Calculated properties

According to r²SCAN+rVV10//rev-vdW-DF2, the surface reaction Al(CH₃CH(CH₂)CH₃)3I(ads) → Al(CH₃CH(CH₂)CH₃)2I(ads) + CH₃CH(CH₂)CH₃(ads) on Al₃Sc(111) with mixed Al/Sc termination (remark: the same calculation in rev-vdW-DF2 missed its lab check; an adsorbate has partly split) has an Ea from the adsorbed reactant of 0.49 eV.
According to transition-state theory on optB88-vdW//r²SCAN+rVV10, tricarbonyl(trimethylenemethane)ruthenium adsorbed on a full inhibitor layer of trimethoxy(phenyl)silane (bound by SiPh(OMe)3 + H* → SiC8H11O2* + CH4O; 2.1 per nm²), less one molecule per cell, on non-crystalline SiO₂ with 4.1 surface OH groups per square nanometer (1.45 nm² cell, gas at 10 Pa) (remark: not checked against measurements; one patch of a glass that a learned potential made; the reference layer relaxed to a lower form; the slab has a lower form; with estimated vibrations) has a log10(equilibrium coverage) of the molecularly adsorbed species at 250 °C, as a fraction of sites and with reactions neglected of -4.9.
At the optB88-vdW//rev-vdW-DF2 level, the reaction H2* → 2 H* on Ni/Si-terminated NiSi(111) precovered with 10.4 Si per nm² (1.16 nm² cell) (remark: not checked against measurements) shows a reaction energy with each species adsorbed separately of -1.27 eV.
At the r²SCAN level, NTa in P6̄m2, #187 (WC-type structure, in shear on (11-22) along [11-2-3], other stresses relaxed) shows a true shear stress at a shear strain of 1.4% of 4.15 GPa, a true shear stress at a shear strain of 3.5% of 10.3 GPa, a true shear stress at a shear strain of 7% of 20.3 GPa, a true shear stress at a shear strain of 10.5% of 29.6 GPa, a true shear stress at a shear strain of 14% of 37.9 GPa and a true shear stress at a shear strain of 17.5% of 44.7 GPa.
At the ωB97M(2)//PBE0-D3(BJ) level, the gas-phase reaction AlF3(NH2Me) → AlF3 + MeNH2 (remark: this method missed its lab check) shows a BDE at 298 K of 179.5 kJ mol⁻¹.
At the r²SCAN ΔSCF level, a complex of an As-site vacancy and a Ga-site vacancy (VAs–VGa) in ZB AsGa (charge 0, atom: As with 4 Ga at 2.40 to 2.50 Å, 4.0 Å from the defect) (remark: such values missed their lab check; one k-point can split like atoms by about 0.3 eV) shows an As 3d core-level binding energy shift from the defect-free crystal of 0.31 eV, an initial-state contribution to the As 3d core-level shift relative to the perfect crystal of 0.33 eV and a core-hole screening component of the arsenic 3d XPS chemical shift vs. the defect-free crystal of -0.02 eV.
According to HSE06, a complex of a N-on-O antisite defect and an O-site vacancy (NO–VO) in sinoite (N₂OSi₂) (charge 0, spin 1/2, about Cs symmetry, nucleus: N with 3 Si at 1.72 to 1.73 Å, 2.74 Å from the atom with the most spin, mean of 2 alike) has a p-orbital spin population in the atom's PAW sphere of 0.021 electrons.
At the rev-vdW-DF2 level, the reaction Ru(CH2CHCHCH2)(PhEt)* → Ru(CH2CHCHCH)(PhEt)* + H* on Ru(10-11) (PhEt: ethylbenzene) (remark: this method missed its lab check; the barrier may be far too high, as the path may not begin at the reactant's lowest pose) shows an Ea from the adsorbed reactant of 0.87 eV and a TS energy vs. gas-phase reactant of -4.17 eV.
At the harmonic transition-state theory on optB88-vdW//rev-vdW-DF2 level, the reaction PH* → H* + P* on Al-terminated RuAl(100) (remark: the same calculation in rev-vdW-DF2 missed its lab check on barriers) shows a log10 of the rate constant of the forward reaction in s⁻¹ at 200 °C of 12.3, a log10 of the rate constant of the forward reaction in s⁻¹ at 300 °C of 12.5, a log10 of the rate constant of the forward reaction in s⁻¹ at 400 °C of 12.5 and a log10 of the reverse rate coefficient in s⁻¹ per surface site at 300 °C, for unit coverages of the reacting species of 5.5.
According to PBE0-D3(BJ)//ωB97X-D3(BJ), the abstraction reaction MoF₆ + CH₃ → MoF₅ + CH₃F in the gas phase (remark: the same calculation in ωB97M-V missed its lab check on activation energies) has a ΔH‡ (298 K, doublet path, vs. separated reactants) of 3.6 kJ mol⁻¹.
According to ωB97M-V//ωB97X-D3(BJ), the gas-phase dissociation ZnCl2(NHMe2)⁺ (in loosely held pieces) → ZnCl(NHMe2) + Cl⁺ (remark: not checked against measurements) has a 0 K dissociation energy of 8.79 eV.
According to RPBE on rescaled r²SCAN geometries, a free-standing 0.21 nm thick (110) film of RuSi in Pm-3m (1 atomic layer, 300 K, current along [1-10]) (remark: not checked against measurements) has a ballistic-limit G/W (chemical potential shift Δμ = -0.2 eV) of 4.18 G₀/nm, a ballistic-limit G/W (chemical potential shift Δμ = -0.1 eV) of 4.03 G₀/nm, a ballistic-limit G/W (chemical potential shift Δμ = +0.1 eV) of 3.90 G₀/nm and a ballistic-limit G/W (chemical potential shift Δμ = +0.2 eV) of 3.81 G₀/nm.
According to PBE0-D3(BJ)//ωB97X-D3(BJ), gaseous Nb(O)Me (name: methyloxoniobium) (remark: the singlet is spin-contaminated, so the true gap is probably about twice this) has a singlet–triplet electronic energy gap (ES − ET) of 0.29 eV.
At the transition-state theory on r²SCAN+rVV10 with RPBE's prefactor level, a single adatom of Ru on Co(0001) with one quarter of its top-layer sites taken by Ge (remark: not checked against measurements; functionals disagree on its spin; the added element's arrangement is assumed; the prefactor is assumed, and may be tenfold off) shows an exchange rate per path with a surface atom at 25 °C of 9.4 s⁻¹, an exchange rate per path with a surface atom at 100 °C of 1600 s⁻¹, an exchange rate per path with a surface atom at 250 °C of 570000 s⁻¹ and an exchange rate per path with a surface atom at 400 °C of 1.5e+07 s⁻¹.
At the HSE06 (partly with r²SCAN force constants) + T-matrix level, Er on Si's site in 4H-SiC in P63mc (4H polytype, quasi-cubic (k) Si site, charge -1) (remark: not checked against measurements; the defect's scattering is probably a little low; a weak resonance can come from the cell's size; from a small supercell, whose images affect the defect strongly) shows a phonon frequency at the scattering resonance of 3.0 THz.
According to LDA on r²SCAN+rVV10 geometries, a slab model of the orthorhombic Pca21 HfO₂ (011) surface (free-standing, 8 cation layers) (polar axis c, with 1 × (Cl⁻ added on the positive face and H⁺ added on the negative face) per 37 Å² cell) (remark: not checked against measurements; rough, as the bare film leaves this phase) has an E(products) − E(reactants) per pair of charges put on the faces when the bare slab takes up HCl of -1.737 eV.
According to r²SCAN+rVV10//rev-vdW-DF2, CH3CC adsorbed on Rh(111) (remark: the same calculation in rev-vdW-DF2 missed its lab check; the slab's lower magnetic state isn't used) has a reaction energy of formation from gaseous CH₄ and gaseous H₂ of 3.01 eV.
According to r²SCAN+rVV10, the reaction Si-H + HF → Si-F + H2 of one molecule with one Si-H bond in amorphous hydrogenated silicon carbide (a-SiC:H) containing 42 at.% hydrogen (Si₄₀C₄₄H₆₀ model) (at one 1.48 Å bond picked as typical, with the attacked Si bonded to 1 H and 3 C, and the leaving H to 1 Si, with the molecule beside it, before it reacts) (remark: the glass is a bond-switching model) has a net Bader charge of the silicon atom under attack of 2.72 e, a leaving H Bader charge of -0.67 e, an atoms-in-molecules (AIM) net charge of the molecule's fluorine of -0.80 e and a Bader charge on the transferred H atom of 0.73 e.
According to rev-vdW-DF2, N on an outer site of S in free-standing monolayer TiS3 has a q at EF = E_VBM + Eg/2 of -1 e.
At the r²SCAN+rVV10 level, Gd-doped monoclinic Hf₀.₅Zr₀.₅O₂ (P21/c) with Gd on 6.25% of cation sites and charge-compensating vacancies on 1.56% of O sites (clamped to the polar phase's (001) plane at -1% biaxial strain, in its own lowest orientation, one quasi-random Hf15Zr15Gd2O63 cell) (remark: not checked against measurements) shows a pseudocubic short-axis length of 5.007 Å, a second-longest pseudocubic lattice parameter of 5.216 Å and a longest cell edge in the pseudocubic setting of 5.344 Å.
At the CCSD(T)//ωB97X-D3(BJ) level, gaseous C3F3 (name: trifluoropropargyl radical) shows an AIE of 8.13 eV and an adiabatic EA of 2.13 eV.
At the rev-vdW-DF2 with HSE06 band edges level, Ge on the Si site (GeSi) in CN₄Si₂ in Aea2, #41 (with the pure elements as reservoirs) (remark: not checked against measurements) shows an E_form (EF at midgap) of 2.83 eV and a lowest-formation-energy charge state at midgap of 0.00 e.
According to ωB97M-V/SMD//B3LYP-D4, the aqueous cleavage of the Si-O bond of Si(OH)3-OSi(OH)3 (a cluster model of SiO2) by water (helped by NH4⁺) (3 further explicit waters, etchant at 1 mol/L, an alternative to the lowest path found, associative path) (remark: this method missed its lab check) has a Gibbs energy of activation at 25 °C taken as the largest increase from the reactants or any preceding minimum of 91.5 kJ mol⁻¹.
According to ωB97X-D3(BJ), gaseous AlMe2(OSiH3)⁺ (doublet, cation of: dimethyl(siloxo)aluminium) has a stockholder (Hirshfeld) charge on Al of 0.80 e, a least positive partial charge on a single methyl ligand from Hirshfeld population analysis of 0.04 e, a most positive methyl ligand charge (Hirshfeld) of 0.30 e, a Hirshfeld charge on the siloxo ligand of -0.15 e, a net Hirshfeld spin population at the Al site of 0.11 and a lowest spin population on any one methyl ligand from Hirshfeld analysis of 0.17.